{"formula": "As vacancy near the pseudomorphic Al₀.₂₅Ga₀.₇₅As/GaAs(001) interface", "case": "5.0 Å into the Al0.25Ga0.75As from interface 1, at a site bonded to 1 Al + 3 Ga", "xc": "HSE06", "remark": "one site in one model; a metastable level; includes a wider rearrangement of the stack; this method missed its lab check; includes rebonding", "vertical level above valence band of GaAs (charge +1 to 0) [eV]": 1.23, "relaxation energy after the vertical transition (charge +1 to 0) [eV]": 0.52, "vertical level above valence band of GaAs (charge 0 to +1) [eV]": 0.27, "relaxation energy after the vertical transition (charge 0 to +1) [eV]": 0.44, "mass-weighted displacement ΔQ between the charge states (+1/0) [amu^½ Å]": 38.4}
{"formula": "gallium vacancy near the interface of HfO₂ with the (110) surface of GaAs", "case": "7.1 Å into the GaAs from interface 2, the lower (110) face of GaAs against HfO2, at a site bonded to 4 As", "xc": "HSE06", "remark": "one site in one model; a metastable level; the defect moves or rebonds away from this site; this method missed its lab check", "vertical level above valence band of GaAs (charge +1 to 0) [eV]": 1.34, "relaxation energy after the vertical transition (charge +1 to 0) [eV]": 0.50, "vertical level above valence band of GaAs (charge 0 to +1) [eV]": 0.42, "relaxation energy after the vertical transition (charge 0 to +1) [eV]": 0.41, "mass-weighted displacement ΔQ between the charge states (+1/0) [amu^½ Å]": 5.8}